{"formula": "α-cristobalite SiO₂(101) surface with 4.9 single silanol groups per nm²", "case": "band of the wag of CH2 bonded to two C (mixed with the twist of CH2 bonded to C and N; rock of CH2 bonded to C and N; the lower in wavenumber of 2 such; one mode per cell) at the reacting site after the step O-H* + SiMe3(NC4H8) → O-SiMe2(NC4H8)* + CH4, cell area 1.6 nm²", "xc": "rev-vdW-DF2", "remark": "not checked against measurements; the product may have lower forms", "infrared intensity (per cell, field normal to the surface) [km/mol]": 5.0}